## Pb2TeSe [R-3m]
r2SCAN+rVV10 results
volume: 31.4 Å³/atom

## TaN (101̄0) (P6̄m2)/GeAsSe (001) junction, lattice match 2
r2SCAN+rVV10 results
shortest distance across: 3.20 Å
interface dipole: 0.0808 eV

## MnBi (101̄0)/Cs₂PbCl₆ (110) junction
r2SCAN+rVV10 results
remark: this method failed a lab check: work of separation
work of separation: 0.939 J/m²

## NbRu (111)/Sr₃As₄ (010) contact
r2SCAN+rVV10 with HSE06 band edges results
remark: this method failed a lab check: a barrier's change between two metals on one substrate
electron barrier: 0.343 eV
hole barrier: 0.787 eV

## K (111)/hexagonal ZnS (101̄0) [4H polytype] junction, lattice match 3
r2SCAN+rVV10 results
remark: this method failed a lab check: work of separation
work of separation: 0.855 J/m²

## SrMg₂Sb₂ (0001)/WSe₂ (0001) junction
r2SCAN+rVV10 results
work of separation: 0.342 J/m²
shortest distance across: 3.02 Å
interface dipole: 0.214 eV

## 1L α-In₂Se₃ (octahedral In down)/Ta (110)
r2SCAN+rVV10 with HSE06 band edges results
remark: the sheet didn't stay whole; this method failed a lab check: a barrier's change between two contacts, against spectra
electron barrier: 0.562 eV
hole barrier: 0.976 eV

## Hf (0001)/Ru (0001) junction, lattice match 4
r2SCAN+rVV10 results
work of separation: 5.44 J/m²
shortest distance across: 2.54 Å
contact potential: -0.386 eV

## brenkite (Ca₂CO₃F₂)
r2SCAN+rVV10 results
theoretical band gap: 6.05 eV

## Sb₂Te₂Se (0001)/Sr₂SnS₄ (100) interface
r2SCAN+rVV10 with HSE06 band edges results
valence offset (film less substrate): 1.15 eV
conduction offset (film less substrate): -2.23 eV

## Pd₄S (110)/Ti₅Si₃ (101̄1) junction, lattice match 3
r2SCAN+rVV10 results
work of separation: 4.60 J/m²
shortest distance across: 2.33 Å
contact potential: 1.33 eV

## CuBr (110)/CuGaSe₂ (110) interface
r2SCAN+rVV10 with HSE06 band edges results
valence offset (film less substrate): -0.260 eV
conduction offset (film less substrate): 0.564 eV